With r2SCAN, we obtain for bismuth copper palladium sulfide (BiCuPdS3) (space group P212121) a principal EFG component Vzz at the Bi site of -35.5 ×10²¹ V/m², an electric field gradient asymmetry η at the bismuth nucleus of 0.53, an unsigned quadrupole coupling constant (QCC) of Bi of 362 MHz, a highest-frequency Bi NQR line of 58.9 MHz, a principal EFG component Vzz at the Cu site of 1.99 ×10²¹ V/m² and an electric field gradient asymmetry η at the copper nucleus of 0.35.

With r2SCAN+rVV10, we obtain for indium zirconium selenide (InZrSe2) (space group C2/m) a ρλ along the worst axis of 74.7 ×10⁻¹⁶ Ω m².

With r2SCAN+rVV10, we obtain for Ca2Ge2Bi (space group P4/mbm) a Fermi-level density of states of 0.20 per eV per atom.

Calculations on intermetallic SrPdAuGa2 (space group P4/nmm) with r2SCAN yield a distance between the nearest palladium and gallium atoms of 2.52 Å, a distance between the nearest gold and gallium atoms of 2.60 Å and a distance between the nearest strontium and palladium atoms of 3.38 Å.

Calculations on SiSe2 (space group P21/c) with r2SCAN+rVV10 yield an avg. Bader vol. (Si) of 8.3 Å³ and an avg. Bader vol. (Se) of 37.5 Å³.

Calculations on Hf2Ga3Al (space group Cmmm) with r2SCAN yield a reflectivity at 450 nm of 54 %, a reflectivity at 550 nm of 53 %, a reflectivity at 633 nm of 54 % and a reflectivity at 650 nm of 54 %.

Calculations on Ra3Co2H12 (space group P-3m1) with r2SCAN shifted to the HSE06 gap yield an ordinary refractive index at 589 nm of 1.95 and a nc(589 nm) of 1.94.

With r2SCAN, we obtain for Y3Mg (space group Immm) a magnetic moment per atom of 0.00 μ_B/atom.

With r2SCAN+rVV10, we obtain for C10H16N4Se3 (space group P21) an avg. Bader vol. (C) of 8.3 Å³, an avg. Bader vol. (H) of 6.7 Å³, an avg. Bader vol. (N) of 11.5 Å³ and an avg. Bader vol. (Se) of 32.4 Å³.

With r2SCAN, we obtain for intermetallic Ta3Nb2Al (space group Cmmm) a C11 of 241 GPa, a C12 of 140 GPa, a C13 of 153 GPa, a C22 of 255 GPa, a C23 of 152 GPa and a C33 of 241 GPa.

With r2SCAN+rVV10 shifted to the HSE06 gap, we obtain for bismuth chromium selenide (BiCrSe3) (space group P21/m) a n (λ = 589 nm, E at 14° to c) of 3.53, a real part of the refractive index at 589 nm with the electric field 13° off the a axis of 4.11 and a n (E ∥ b, λ = 589 nm) of 4.42.

With r2SCAN, we obtain for Ca5Ir19P12 (space group P-62m) a Ca-3d N(EF) per eV per Ca atom of 0.25, an Ir-5d N(EF) per eV per Ir atom of 0.40 and a P-3p N(EF) per eV per P atom of 0.17.

Calculations on TiNbZn (space group C2/m) with r2SCAN yield an unsigned quadrupole coupling constant (QCC) of Nb of 21.6 MHz, a highest-frequency Nb NQR line of 3.42 MHz, a principal EFG component Vzz at the Zn site of -5.56 ×10²¹ V/m², an electric field gradient asymmetry η at the zinc nucleus of 0.02, an unsigned quadrupole coupling constant (QCC) of Zn of 16.4 MHz and a highest-frequency Zn NQR line of 4.92 MHz.

With r2SCAN, we obtain for Ce2BeSiC (space group P21/m) a Ce-5d N(EF) per eV per Ce atom of 0.47, a Ce-4f N(EF) per eV per Ce atom of 2.01, a Si-3p N(EF) per eV per Si atom of 0.11 and a C-2p N(EF) per eV per C atom of 0.084.

With r2SCAN, we obtain for strontium vanadium ruthenium arsenide (SrVRuAs2) (space group I-4m2) a B0 of 77 GPa.

Calculations on C14H14B2N2O12Pt (space group P-1) with r2SCAN+rVV10 yield a N 2p electron count per atom (filled states) of 2.8, a N 2p-band center vs. VBM (occupied states) of -7.07 eV, a H 1s electron count per atom (filled states) of 0.5, a H 1s-band center vs. VBM (occupied states) of -7.25 eV, a Pt 5d electron count per atom (filled states) of 8.4 and a Pt 5d-band center vs. VBM (occupied states) of -1.79 eV.